Computed values

crystal, space group, method, remark, effective mass of electrons [m0]
tetragonal CaCsH₂F, "P4/mmm, #123", PBEsol, -, 0.43
HgGa4As4S, R3m, HLE17, -, 0.04
tetragonal HgCd₂MgSe₄, "I-42m, #121", GLLB-SC, -, 0.12
Cs2AgPBr6, Fm-3m, MGGAC, -, 0.27
monoclinic GaAlRb₂SiGe, "Cm, #8", HSE06, doubtful, 0.26
orthorhombic In₂YLaS₆, "Pmn2₁, #31", mBEEF, -, 0.88
tetragonal ordered Mg₀.₈Zn₀.₂S, "I-4m2, #119", PBEsol, -, 0.24
tetragonal CdK₂SiO₄, "I-4, #82", PBEsol, -, 0.45